We ran rev-vdW-DF2 on adsorbed CH₂C(C)CH on Ru(0001) (remark: this method missed its lab check) and found that its formation energy w.r.t. CH₄(g) + H₂(g) is 3.92 eV.